DFT results

According to r2SCAN + Boltzmann transport, fcc Ir(100) dosed at random with N to 7.6 atoms/nm² and then annealed (configurational average (2 samples), supercell area A = 118 Å²) (remark: this method missed its lab check) has a diffuseness 1 - p of electron scattering (share of drift momentum lost, 0 if specular) of 0.867 and an added resistivity times thickness per surface of a thick film of 6.43 μΩ cm nm.